We ran r²SCAN on PBEsol geometries on randomly placed interstitial O atoms in TiAl in P4/mmm (2.9 per 100 lattice sites) and found that its approximate Ti share of the projected DOS at the Fermi level is 98 %, its approximate Al share of the projected DOS at the Fermi level is 2 % and its approximate O share of the projected DOS at the Fermi level is 1 %.

When Hf randomly substituted for Si in hafnium silicide (Hf₂Si) in I4/mcm (6.2 per 100 lattice sites, or 19% of the Si sites) is calculated with r²SCAN on PBEsol geometries, the approximate Hf share of the projected DOS at the Fermi level is 98 % and the approximate Si share of the projected DOS at the Fermi level is 2 %.

We ran r²SCAN on PBEsol geometries on randomly placed S atoms on C sites in WC in P-6m2 (11.8 per 100 lattice sites, or 24% of the C sites) and found that its approximate W share of the projected DOS at the Fermi level is 96 %, its approximate C share of the projected DOS at the Fermi level is 3 % and its approximate S share of the projected DOS at the Fermi level is 1 %.

When Si randomly substituted for Rh in Rh in Fm-3m (5.8 per 100 lattice sites) is calculated with r²SCAN on PBEsol geometries, the approximate Rh share of the projected DOS at the Fermi level is 100 % and the approximate Si share of the projected DOS at the Fermi level is 0.0 %.

We ran PBEsol on randomly placed P atoms on Co sites in Co in P63/mmc (3.1 per 100 lattice sites, begun with parallel moments) and found that its approximate Co share of the projected DOS at the Fermi level is 100 % and its approximate P share of the projected DOS at the Fermi level is 0.0 %.

We ran r²SCAN on PBEsol geometries on random vacancies on the Ti sublattice of titanium silicide (TiSi) in Pnma (12.0 per 100 lattice sites, or 24% of the Ti sites) and found that its approximate Ti share of the projected DOS at the Fermi level is 89 % and its approximate Si share of the projected DOS at the Fermi level is 11 %.

When site-exchange disorder in Al₃Ir intermetallic in P6₃/mmc (long-range order parameter 0.75, where 1 is ordered and 0 random) is calculated with r²SCAN on PBEsol geometries (remark: the perfect host distorts too; the lattice partly rebuilt itself on relaxing), the approximate Al share of the projected DOS at the Fermi level is 31 % and the approximate Ir share of the projected DOS at the Fermi level is 69 %.

We ran r²SCAN on PBEsol geometries on Mo randomly substituted for Al in RuAl intermetallic in Pm-3m (6.1 per 100 lattice sites, or 12% of the Al sites) and found that its approximate Ru share of the projected DOS at the Fermi level is 97 %, its approximate Al share of the projected DOS at the Fermi level is 0.0 % and its approximate Mo share of the projected DOS at the Fermi level is 3 %.